Calculated properties

| Crystal | Symmetry | System | Method | Remark | ⁶⁹Ga quadrupolar coupling constant C_Q [MHz] | Voronoi spin population of the atom [electrons] |
|---|---|---|---|---|---|---|
| beta-Ga2O3 | C2/m | titanium-vacancy pair (Ti_Ga–Va_Ga), charge +1, spin 1/2, on the Ga site with 4 O at a mean 1.84 Å and the Ga site with 4 O at a mean 1.84 Å, about C2 symmetry, nucleus: Ga with 6 O at 1.92 to 2.10 Å, 1.99 Å from the atom with the most spin, mean of 4 alike | PBEsol on HSE06 geometries | the ground state is unsure; may be spin-contaminated | 11.0 | -0.006 |